Calculated properties

GdCI (C2/m) was studied in r2SCAN+rVV10, where its volume equals 25 Å³ per atom.
Within r2SCAN meta-GGA, YCo4Sn4Ge2 (I-42m) is found to have a net magnetic moment of 0.1 μB per atom.
Within r2SCAN meta-GGA, Ba3ScZr2O9 (P-3m1) is found to have an elastic constant (C11) of 258 GPa, an elastic constant (C12) of 88.8 GPa, an elastic constant (C13) of 97.4 GPa, an elastic constant (C33) of 252 GPa, an elastic constant (C44) of 92.8 GPa and an elastic constant (C14) of -11.2 GPa.
Within r2SCAN+U, Li3Mg2PuO6 (C2/m) is found to have an electrons per atom (filled shells, Pu 6d) of 1.7, a band centre from the valence band top (filled shells, Pu 6d) of -3.58 eV, an electrons per atom (filled shells, Pu 5f) of 4.7, a band centre from the valence band top (filled shells, Pu 5f) of -1.45 eV, an electrons per atom (filled shells, O 2p) of 5.1 and a band centre from the valence band top (filled shells, O 2p) of -2.23 eV.
TlBa2O3Br (P4/nmm) was studied in r2SCAN meta-GGA, where its mean Bader basin volume (Tl) equals 15.9 Å³, its mean Bader basin volume (Ba) equals 25.0 Å³, its mean Bader basin volume (Br) equals 35.5 Å³ and its mean Bader basin volume (O) equals 15.6 Å³.
Within r2SCAN meta-GGA, Hf3Zr2Ge3 (P6_3/mcm) is found to have a unscreened plasma energy of free electrons of 2.89 eV, a least unscreened plasma energy over polarisations of 2.48 eV, a lowest plasmon of 18.35 eV, a sunlight absorbed by an opaque piece of 48 %, a daylight through a 10 nm film of 21 % and a width of hyperbolic range of 0.00 eV.
Within r2SCAN meta-GGA, Ca2RhSnO6 (P2_1/c) is found to have a Neel temperature of 37 K, a mean field temperature of 45 K, a Curie Weiss temperature of -0.080 K, a magnon bandwidth of 35 meV, a fastest magnon speed of 11 km/s and a slowest magnon speed of 7.9 km/s.
Within r2SCAN meta-GGA, Ca2MgZn6 (P-3m1) (remark: metallic, and in good metals electrons carry most of the heat) is found to have a bulk over shear modulus of 3.11, a longitudinal sound speed of 4.00 km/s, a transverse sound speed of 1.90 km/s, a mean sound speed of 2.13 km/s, a Debye temperature of 236 K and a minimum lattice thermal conductivity of 0.60 W/(m K).